Relaxed structures from a DFT study of interstitial O near the interface of amorphous ZrO2 on amorphous Al2O3

They can include metastable forms and reference structures, such as a clean host or a free molecule. Learned potentials proposed many of the starting structures, and made any amorphous part.

A periodic cell (Al52O159Zr40, charge +2, net moment 2 μB), relaxed in HSE06:
251
Lattice="11 0 0 0 11 0 0 0 23.5601" pbc="T T T"
O 0.711 4.492 0.105
Zr 0.039 6.524 0.184
Zr 1.109 9.442 0.343
Zr 4.612 2.222 0.418
O 2.303 0.118 0.52
O 9.593 3.068 0.489
O 3.864 5.352 0.515
O 7.006 7.199 0.512
Zr 8.089 1.793 0.782
O 9.941 8.155 1.042
Zr 7.989 8.841 1.009
Zr 4.439 9.983 1.027
O 8.501 10.918 1.376
O 7.43 4.962 1.532
O 1.388 7.601 1.472
O 4.336 7.714 1.453
O 0.83 1.888 1.612
O 6.255 9.738 1.733
Zr 5.393 5.729 1.924
O 4.323 1.02 1.977
O 5.002 3.628 2.048
Zr 10.978 3.72 2.102
O 10.214 5.737 2.087
O 0.615 9.898 2.294
O 6.933 1.617 2.62
Zr 2.022 0.56 2.715
O 3.216 9.809 2.651
O 1.624 4.253 2.976
Zr 10.683 8.078 2.988
O 8.503 8.929 3.086
Zr 8.405 5.345 3.25
Zr 2.999 7.878 3.262
Zr 7.444 10.739 3.293
O 3.955 6.099 3.392
O 6.733 6.639 3.444
O 9.501 3.531 3.523
Zr 5.139 2.341 3.604
O 1.276 6.996 3.996
O 3.26 1.592 4.07
O 7.085 4.038 4.228
O 8.947 0.701 4.28
O 0.95 0.731 4.423
O 9.419 6.93 4.365
Zr 2.632 4.905 4.484
O 6.165 9.699 4.493
O 4.458 3.948 4.707
Zr 7.549 7.948 4.901
O 0.019 8.979 4.881
Zr 8.346 2.517 5.038
O 3.573 8.396 5.107
O 6.381 1.753 5.31
Zr 10.403 10.818 5.511
O 1.85 3.382 5.626
O 8.642 9.538 5.718
Zr 2.324 1.386 5.924
Zr 5.95 4.689 5.924
O 7.499 6.113 6.024
Zr 0.198 7.193 5.966
Zr 4.83 9.526 6.141
O 10.01 1.953 6.229
O 10.495 5.193 6.214
O 1.918 5.922 6.181
O 4.148 0.481 6.297
O 6.544 8.453 6.639
O 1.268 10.875 6.737
O 7.738 3.676 6.756
O 4.546 5.95 6.821
O 4.984 3.419 7.269
Zr 0.978 4.152 7.287
Zr 8.889 5.312 7.391
O 1.272 8.137 7.402
Zr 5.769 1.501 7.486
O 7.818 0.928 7.618
O 9.662 7.281 7.628
Zr 7.847 9.833 7.557
O 9.956 10.534 7.607
Zr 3.067 6.93 7.733
O 1.697 2.316 7.888
O 5.859 10.454 7.919
O 3.872 8.796 7.976
Zr 9.661 1.653 8.219
O 10.203 3.733 8.332
Zr 0.791 9.877 8.434
O 1.698 5.528 8.592
O 6.537 5.795 8.553
O 6.625 6.978 8.696
O 4.048 1.069 8.919
Zr 4.847 4.221 9.154
O 6.152 2.546 9.264
O 8.794 5.574 9.437
O 8.366 9.231 9.414
O 0.099 0.798 9.516
O 4.13 6.136 9.583
Zr 4.369 10.1 9.555
Zr 2.252 1.704 9.797
O 3.147 3.657 9.844
O 2.242 10.468 9.755
Zr 9.553 7.48 9.864
O 0.083 8.786 10.029
O 9.01 2.222 10.064
O 5.754 8.57 10.268
O 2.294 7.502 10.393
O 5.93 0.011 10.634
O 0.793 3.78 10.648
Zr 9.633 4.066 10.611
Zr 2.007 5.484 10.61
Zr 5.626 1.912 11.126
O 5.526 4.069 11.119
O 10.755 6.14 11.079
Zr 4.44 7.374 11.246
Zr 7.342 9.637 11.175
O 3.708 1.57 11.444
Zr 10.217 0.897 11.466
O 8.49 7.845 11.535
O 3.67 9.248 11.48
Zr 1.571 9.027 11.636
O 1.305 1.47 11.757
O 8.267 0.368 11.897
O 8.244 4.502 12.065
O 3.238 5.926 12.236
O 6.186 6.597 12.203
O 10.189 2.763 12.258
Al 6.524 4.858 12.274
O 10.957 10.154 12.295
Al 0.897 3.209 12.363
Al 2.749 1.25 12.931
O 6.486 2.116 12.929
Al 10.8 6.328 12.879
O 1.147 7.513 13.044
Al 7.597 7.364 13.088
O 7.043 9.122 13.131
O 0.727 4.835 13.182
O 2.117 10.489 13.406
Al 8.129 1.36 13.504
O 2.221 2.923 13.541
O 9.13 6.325 13.653
O 4.25 0.677 13.834
O 9.84 0.785 13.83
Al 2.768 6.592 13.849
O 6.641 4.654 14.027
Al 8.419 4.586 14.145
O 3.61 8.193 14.061
Al 0.323 10.71 14.076
Al 5.644 1.54 14.414
O 8.658 2.853 14.428
Al 3.609 10.032 14.42
O 7.052 0.469 14.689
O 4.4 5.886 14.658
Al 6.883 9.694 14.814
Al 1.538 4.084 14.851
O 6.81 7.355 14.874
O 0.859 1.216 15.077
Al 10.225 2.147 15.083
Al 4.946 7.558 15.164
Al 5.423 4.637 15.296
O 1.953 5.829 15.267
O 5.202 9.507 15.383
O 10.812 9.663 15.396
O 5.243 2.845 15.543
O 10.832 3.86 15.467
O 8.235 9.192 15.831
O 3.055 10.772 15.948
O 8.427 5.228 15.954
Al 8.214 7.329 16.075
Al 2.188 1.323 16.227
O 2.386 3.181 16.171
O 9.987 7.094 16.361
O 9.62 1.239 16.477
Al 9.321 10.437 16.542
Al 10.228 5.199 16.61
Al 0.052 8.473 16.681
O 4.354 7.397 16.821
Al 2.213 6.244 17.008
O 5.846 4.903 17.05
Al 4.338 10.311 17.174
Al 5.491 2.43 17.315
O 1.619 7.924 17.345
O 5.273 0.756 17.395
O 7.233 2.869 17.541
Al 7.632 4.684 17.506
O 0.677 5.521 17.568
Al 8.5 1.677 17.734
O 7.373 7.145 17.66
O 10.346 9.708 17.812
O 8.021 10.996 17.799
O 2.439 1.531 17.934
Al 2.509 3.375 17.963
Al 5.634 7.634 17.976
O 9.538 4.373 18.092
O 3.159 5.187 18.069
O 5.55 9.362 18.173
O 2.979 10.065 18.406
O 4.364 3.166 18.553
Al 4.866 4.985 18.602
Al 2.12 8.658 18.884
Al 6.898 10.238 18.874
O 1.132 3.554 19.132
Al 0.109 5.06 19.243
O 9.121 2.046 19.312
O 7.593 5.124 19.262
O 5.305 6.587 19.329
Al 2.646 0.504 19.442
Al 8.025 6.952 19.44
Al 10.666 10.371 19.422
O 0.826 0.622 19.746
O 9.753 6.826 19.668
O 7.667 8.838 19.662
Al 8.775 3.819 19.756
O 0.657 8.975 19.846
O 3.01 7.91 20.191
O 6.67 0.409 20.262
O 1.098 6.206 20.256
Al 0.95 2.304 20.367
O 5.293 4.421 20.407
O 2.707 2.004 20.459
Al 3.929 3.219 20.572
Al 0.003 7.546 20.629
O 9.417 10.774 20.574
Al 8.235 1.263 20.692
O 10.212 4.212 20.729
O 3.704 10.639 20.771
O 7.787 3.008 21.02
Al 2.677 6.302 21.039
Al 5.748 6.056 21.095
O 7.273 6.97 21.161
Al 5.244 0.283 21.429
O 2.957 4.529 21.376
Al 7.221 8.706 21.357
Al 3.942 8.899 21.358
O 5.014 2.219 21.596
O 5.638 9.367 21.665
Al 6.338 3.44 21.809
O 4.368 6.933 21.892
O 0.412 2.388 22.081
O 0.101 8.05 22.345
Al 9.477 10.621 22.322
O 8.421 1.009 22.483
Al 10.321 3.842 22.525
O 6.397 5.049 22.507
O 8.355 9.277 22.583
O 2.025 6.378 22.774
O 9.404 5.499 22.941
Al 2.5 4.533 23.14
O 3.147 8.875 23.067
O 0.024 10.913 23.062
O 5.075 0.34 23.218
Al 1.247 1.501 23.442
O 6.538 2.7 23.498
O 2.745 2.759 23.454
Al 7.717 5.703 23.451
Al 3.531 7.073 23.526

A periodic cell (Al52O159Zr40, charge +1, net moment 1 μB), relaxed in HSE06:
251
Lattice="11 0 0 0 11 0 0 0 23.5601" pbc="T T T"
O 0.717 4.499 0.121
Zr 0.017 6.521 0.201
Zr 1.119 9.464 0.315
Zr 4.615 2.215 0.44
O 2.307 0.134 0.513
O 9.606 3.057 0.515
O 3.867 5.352 0.502
O 6.978 7.175 0.502
Zr 8.096 1.785 0.786
O 9.865 8.122 1.023
Zr 7.931 8.837 1.014
Zr 4.41 9.99 1.042
O 8.485 10.909 1.37
O 1.347 7.637 1.456
O 4.31 7.716 1.452
O 0.851 1.913 1.641
O 7.43 4.933 1.579
O 6.223 9.748 1.742
Zr 5.389 5.712 1.931
O 4.318 1.004 1.996
O 4.986 3.608 2.052
O 10.188 5.707 2.08
Zr 10.984 3.764 2.159
O 0.564 9.95 2.24
O 6.938 1.615 2.579
O 3.159 9.791 2.644
Zr 2.001 0.568 2.753
Zr 10.639 8.174 2.936
O 1.627 4.287 3.034
O 8.47 8.959 3.079
Zr 2.967 7.844 3.234
Zr 7.412 10.763 3.325
Zr 8.344 5.329 3.356
O 3.931 6.064 3.381
O 6.697 6.667 3.357
Zr 5.16 2.316 3.62
O 9.514 3.56 3.605
O 1.197 7.071 3.946
O 3.249 1.574 4.099
O 6.996 3.952 4.226
O 8.968 0.659 4.285
O 9.442 6.963 4.311
O 0.951 0.701 4.474
O 6.115 9.649 4.455
Zr 2.711 4.828 4.568
O 4.452 3.843 4.754
O 10.964 9.037 4.83
Zr 7.507 7.947 4.854
Zr 8.339 2.497 5.045
O 3.484 8.359 5.089
O 6.425 1.558 5.219
O 1.729 3.341 5.624
Zr 10.361 10.805 5.56
O 7.559 6.021 5.75
Zr 0.147 7.157 5.779
O 8.579 9.477 5.766
Zr 2.314 1.371 5.967
Zr 5.917 4.71 6.016
O 1.739 5.856 6.091
Zr 4.805 9.44 6.1
O 4.159 0.4 6.28
O 10.03 1.925 6.289
O 10.27 5.42 6.459
O 4.268 5.884 6.514
O 6.441 8.297 6.56
O 7.805 3.537 6.701
O 1.299 10.841 6.798
O 4.94 3.232 7.223
Zr 0.74 4.131 7.22
Zr 5.787 1.36 7.411
O 1.076 8.036 7.37
O 7.792 0.751 7.62
Zr 8.509 5.348 7.583
Zr 2.95 6.853 7.622
O 9.946 10.438 7.617
Zr 7.856 9.496 7.671
O 1.628 2.35 7.904
O 9.012 7.541 7.921
O 3.739 8.719 7.942
O 5.822 10.3 7.938
O 6.461 5.247 8.026
Zr 9.533 1.58 8.251
O 10.041 3.72 8.41
Zr 0.736 9.813 8.438
O 1.613 5.446 8.512
O 3.953 0.973 8.864
Zr 5.118 4.175 9.045
O 6.732 7.869 9.149
O 6.156 2.346 9.25
O 0.06 0.763 9.509
O 4.109 6.056 9.469
Zr 4.277 10.076 9.455
O 8.66 5.574 9.607
O 8.49 9.552 9.674
Zr 2.25 1.778 9.766
O 3.217 3.633 9.798
O 2.189 10.364 9.833
Zr 9.425 7.497 9.974
O 5.842 8.376 9.968
O 8.985 2.165 10.133
O 0.089 8.69 10.062
O 2.273 7.37 10.413
Zr 2.095 5.314 10.462
O 0.817 3.725 10.646
Zr 9.624 4.063 10.623
O 5.832 10.858 10.712
Zr 5.644 1.848 11.136
O 5.622 4.004 11.081
O 10.654 6.08 11.112
Zr 4.389 7.158 11.183
O 3.834 9.059 11.347
Zr 7.422 9.8 11.339
Zr 10.25 0.894 11.447
O 3.729 1.56 11.434
O 8.397 7.917 11.633
Zr 1.58 8.97 11.563
O 1.312 1.459 11.748
O 8.244 0.459 11.994
O 8.269 4.46 12.149
O 3.247 5.858 12.234
O 6.17 6.562 12.187
O 10.206 2.743 12.279
Al 6.551 4.818 12.278
O 10.957 10.127 12.289
Al 0.904 3.196 12.384
Al 2.759 1.231 12.911
Al 10.797 6.295 12.881
O 6.473 2.119 12.962
O 1.157 7.477 13.043
Al 7.533 7.368 13.142
O 0.71 4.8 13.229
O 6.971 9.138 13.221
O 2.142 10.46 13.363
O 2.241 2.905 13.542
Al 8.137 1.405 13.579
O 9.115 6.34 13.684
O 4.252 0.656 13.839
Al 2.735 6.59 13.835
O 9.833 0.765 13.878
O 6.635 4.649 14.042
Al 8.422 4.593 14.144
O 3.59 8.188 14.087
Al 0.325 10.685 14.062
Al 5.624 1.544 14.431
Al 3.594 10.018 14.429
O 8.678 2.867 14.483
O 7.042 0.497 14.75
O 4.385 5.876 14.659
Al 1.542 4.077 14.858
O 6.781 7.316 14.908
Al 6.858 9.729 14.886
O 0.879 1.197 15.063
Al 10.25 2.134 15.108
Al 4.92 7.541 15.178
Al 5.415 4.637 15.304
O 1.952 5.824 15.277
O 5.179 9.501 15.435
O 10.82 9.649 15.4
O 10.854 3.837 15.512
O 5.226 2.846 15.559
O 8.231 9.179 15.844
O 8.432 5.226 15.97
O 3.041 10.763 15.951
Al 8.214 7.303 16.08
Al 2.193 1.319 16.227
O 2.397 3.172 16.175
O 9.987 7.085 16.381
O 9.649 1.227 16.506
Al 9.331 10.427 16.544
Al 10.236 5.188 16.626
Al 0.054 8.461 16.689
O 4.333 7.375 16.839
Al 2.226 6.241 17.015
O 5.846 4.895 17.059
Al 4.333 10.297 17.175
Al 5.49 2.421 17.324
O 5.264 0.747 17.394
O 1.621 7.919 17.352
O 7.235 2.856 17.542
Al 7.632 4.671 17.512
O 0.685 5.521 17.582
Al 8.505 1.668 17.74
O 7.367 7.14 17.667
O 10.35 9.701 17.819
O 8.014 10.99 17.791
O 2.435 1.525 17.937
Al 2.508 3.367 17.97
Al 5.626 7.621 17.984
O 9.545 4.364 18.107
O 3.16 5.172 18.077
O 5.545 9.35 18.183
O 2.973 10.061 18.408
O 4.368 3.155 18.563
Al 4.867 4.973 18.614
Al 2.116 8.655 18.89
Al 6.896 10.232 18.875
O 1.131 3.547 19.139
O 9.124 2.036 19.317
Al 0.11 5.054 19.254
O 7.594 5.114 19.263
O 5.299 6.575 19.334
Al 2.641 0.502 19.446
Al 8.025 6.947 19.439
Al 10.664 10.366 19.432
O 9.752 6.817 19.672
O 7.678 8.84 19.656
O 0.822 0.621 19.756
Al 8.778 3.812 19.767
O 0.654 8.97 19.853
O 3.01 7.907 20.192
O 6.667 0.407 20.256
O 1.095 6.204 20.263
Al 0.946 2.304 20.382
O 5.291 4.415 20.419
O 2.704 2.003 20.461
Al 3.926 3.215 20.587
Al 10.997 7.542 20.639
O 9.412 10.763 20.581
Al 8.232 1.255 20.694
O 10.216 4.198 20.743
O 3.7 10.639 20.768
O 7.777 2.999 21.013
Al 2.675 6.301 21.046
Al 5.755 6.048 21.106
O 7.267 6.971 21.141
Al 7.219 8.703 21.349
Al 5.24 0.283 21.434
O 2.951 4.528 21.379
Al 3.943 8.899 21.353
O 5.015 2.211 21.596
O 5.637 9.367 21.646
Al 6.338 3.43 21.819
O 4.372 6.93 21.888
O 0.423 2.392 22.099
O 0.087 8.051 22.348
Al 9.462 10.612 22.335
O 8.418 1.009 22.477
O 6.417 5.041 22.512
Al 10.325 3.837 22.553
O 8.328 9.279 22.588
O 2.024 6.387 22.778
O 9.394 5.481 22.947
Al 2.499 4.539 23.148
O 3.15 8.88 23.054
O 0.015 10.916 23.054
O 5.066 0.331 23.221
Al 1.26 1.529 23.472
O 6.536 2.692 23.499
O 2.755 2.767 23.459
Al 7.721 5.668 23.506
Al 3.539 7.072 23.517

A periodic cell (Al52O159Zr40, charge +1, net moment 1 μB), relaxed in HSE06:
251
Lattice="11 0 0 0 11 0 0 0 23.5601" pbc="T T T"
O 0.719 4.501 0.122
Zr 0.015 6.523 0.201
Zr 1.124 9.466 0.312
Zr 4.622 2.218 0.431
O 2.312 0.135 0.509
O 9.611 3.052 0.518
O 3.866 5.356 0.502
O 6.969 7.178 0.504
Zr 8.102 1.775 0.787
O 9.856 8.117 1.027
Zr 7.926 8.844 1.024
Zr 4.414 9.99 1.041
O 8.487 10.902 1.377
O 1.342 7.64 1.452
O 4.309 7.718 1.451
O 0.864 1.917 1.641
O 7.43 4.939 1.574
O 6.219 9.754 1.765
Zr 5.39 5.718 1.926
O 4.307 1.009 1.988
O 4.991 3.608 2.041
O 10.188 5.705 2.08
Zr 10.993 3.767 2.161
O 0.567 9.953 2.241
O 6.934 1.599 2.571
O 3.162 9.79 2.644
Zr 2.018 0.573 2.75
Zr 10.641 8.184 2.933
O 1.629 4.292 3.047
O 8.466 8.958 3.086
Zr 2.972 7.846 3.242
Zr 8.347 5.329 3.344
O 3.936 6.065 3.38
O 6.702 6.669 3.361
Zr 7.412 10.757 3.357
Zr 5.169 2.311 3.604
O 9.519 3.564 3.603
O 1.196 7.083 3.945
O 3.271 1.555 4.108
O 6.998 3.945 4.217
O 8.99 0.675 4.263
O 9.437 6.965 4.314
O 0.967 0.708 4.473
O 6.118 9.605 4.485
Zr 2.725 4.83 4.58
O 4.46 3.832 4.743
O 10.962 9.04 4.834
Zr 7.51 7.937 4.869
Zr 8.342 2.5 5.036
O 3.491 8.354 5.1
O 6.441 1.521 5.192
Zr 10.379 10.819 5.543
O 1.756 3.328 5.623
O 8.578 9.512 5.731
O 7.535 6.017 5.753
Zr 0.135 7.149 5.773
Zr 2.331 1.36 5.972
Zr 5.904 4.701 6.01
O 1.714 5.844 6.085
Zr 4.813 9.411 6.134
O 4.176 0.365 6.279
O 10.04 1.944 6.282
O 10.245 5.409 6.441
O 4.238 5.866 6.488
O 6.488 8.302 6.634
O 7.787 3.527 6.692
O 1.306 10.832 6.792
O 4.921 3.2 7.209
Zr 0.712 4.111 7.191
Zr 5.787 1.344 7.4
O 1.074 8.029 7.365
O 7.802 0.761 7.603
Zr 8.492 5.345 7.575
Zr 2.918 6.83 7.634
Zr 7.884 9.545 7.636
O 9.948 10.445 7.601
O 1.593 2.336 7.899
O 8.984 7.531 7.899
O 6.435 5.215 8.019
O 3.77 8.684 7.978
O 5.83 10.301 7.968
Zr 9.544 1.596 8.249
O 10.02 3.72 8.401
Zr 0.727 9.806 8.433
O 1.565 5.414 8.496
O 3.917 0.959 8.841
Zr 5.092 4.135 9.036
O 6.135 2.312 9.251
O 4.029 5.994 9.406
O 0.044 0.755 9.51
Zr 4.25 10.091 9.469
O 8.645 5.567 9.597
O 8.44 9.481 9.636
O 6.466 7.275 9.685
Zr 2.222 1.779 9.763
O 3.195 3.613 9.799
O 2.17 10.364 9.82
Zr 9.397 7.493 9.953
O 0.062 8.684 10.045
O 8.98 2.166 10.127
O 5.984 8.417 10.126
O 2.253 7.363 10.322
Zr 2.066 5.32 10.444
O 0.802 3.709 10.632
Zr 9.614 4.062 10.622
O 5.804 10.833 10.729
Zr 5.646 1.829 11.148
O 5.612 3.998 11.073
O 10.65 6.068 11.096
Zr 4.425 7.137 11.076
O 3.773 9.023 11.329
Zr 7.426 9.782 11.333
O 3.727 1.538 11.42
Zr 10.243 0.898 11.454
Zr 1.574 8.943 11.542
O 8.416 7.914 11.649
O 1.308 1.459 11.745
O 8.23 0.473 11.975
O 8.255 4.455 12.143
O 3.268 5.912 12.191
O 6.156 6.555 12.217
O 10.204 2.749 12.283
Al 6.535 4.811 12.283
O 10.959 10.128 12.275
Al 0.906 3.194 12.374
Al 2.758 1.224 12.905
Al 10.794 6.288 12.865
O 6.467 2.124 12.969
O 1.157 7.47 13.011
Al 7.529 7.363 13.147
O 0.732 4.805 13.205
O 6.975 9.137 13.22
O 2.139 10.463 13.364
O 2.247 2.903 13.533
Al 8.132 1.403 13.573
O 9.121 6.324 13.681
O 4.254 0.653 13.833
Al 2.754 6.598 13.814
O 9.831 0.762 13.864
O 6.634 4.64 14.048
Al 8.42 4.588 14.144
O 3.572 8.197 14.119
Al 0.329 10.683 14.052
Al 5.621 1.542 14.436
Al 3.588 10.019 14.432
O 8.676 2.862 14.48
O 4.388 5.876 14.649
O 7.042 0.495 14.747
Al 1.547 4.083 14.845
O 6.783 7.318 14.913
Al 6.859 9.727 14.886
O 0.876 1.199 15.058
Al 10.251 2.134 15.097
Al 4.917 7.543 15.178
Al 5.413 4.636 15.306
O 1.958 5.83 15.259
O 5.183 9.504 15.441
O 10.823 9.649 15.393
O 10.853 3.844 15.491
O 5.222 2.843 15.565
O 8.233 9.181 15.845
O 8.434 5.225 15.971
O 3.047 10.776 15.952
Al 8.215 7.306 16.084
Al 2.19 1.325 16.222
O 2.393 3.177 16.169
O 9.988 7.088 16.379
O 9.648 1.229 16.498
Al 9.335 10.428 16.541
Al 10.24 5.189 16.618
Al 0.058 8.463 16.683
O 4.335 7.366 16.84
Al 2.235 6.245 17
O 5.848 4.894 17.059
Al 4.337 10.301 17.174
Al 5.493 2.42 17.329
O 1.624 7.92 17.346
O 5.274 0.746 17.409
O 7.239 2.857 17.543
Al 7.635 4.671 17.511
O 0.692 5.52 17.57
Al 8.51 1.668 17.738
O 7.369 7.14 17.669
O 10.357 9.704 17.814
O 8.021 10.989 17.792
O 2.436 1.53 17.933
Al 2.509 3.373 17.964
Al 5.627 7.62 17.984
O 9.554 4.365 18.105
O 3.164 5.173 18.068
O 5.545 9.348 18.183
O 2.974 10.064 18.405
O 4.368 3.157 18.564
Al 4.868 4.974 18.612
Al 2.118 8.655 18.885
Al 6.896 10.233 18.873
O 1.135 3.55 19.137
Al 0.115 5.057 19.245
O 9.13 2.035 19.316
O 7.601 5.113 19.263
O 5.301 6.574 19.335
Al 2.643 0.506 19.442
Al 8.027 6.947 19.44
Al 10.668 10.368 19.429
O 9.755 6.82 19.671
O 7.677 8.84 19.658
O 0.824 0.624 19.752
Al 8.786 3.812 19.765
O 0.658 8.971 19.851
O 3.013 7.909 20.188
O 6.671 0.407 20.257
O 1.098 6.208 20.257
Al 0.948 2.308 20.381
O 5.296 4.413 20.417
O 2.706 2.004 20.461
Al 3.929 3.216 20.584
Al 0 7.544 20.636
O 9.416 10.759 20.58
Al 8.238 1.253 20.694
O 10.222 4.198 20.742
O 3.704 10.641 20.766
O 7.784 2.997 21.012
Al 2.676 6.303 21.042
Al 5.755 6.047 21.105
O 7.269 6.97 21.144
Al 3.945 8.901 21.35
Al 5.245 0.282 21.433
O 2.955 4.531 21.376
Al 7.22 8.702 21.35
O 5.017 2.212 21.598
O 5.638 9.367 21.646
Al 6.345 3.429 21.817
O 4.372 6.931 21.886
O 0.426 2.393 22.099
O 0.085 8.054 22.347
Al 9.466 10.605 22.333
O 8.423 1.004 22.478
O 6.415 5.04 22.512
Al 10.325 3.836 22.555
O 8.326 9.277 22.593
O 2.023 6.389 22.774
O 9.393 5.481 22.947
Al 2.5 4.542 23.144
O 3.151 8.881 23.052
O 0.017 10.915 23.054
O 5.076 0.329 23.222
Al 1.266 1.533 23.471
O 6.545 2.689 23.496
O 2.76 2.771 23.453
Al 7.718 5.676 23.501
Al 3.538 7.074 23.515
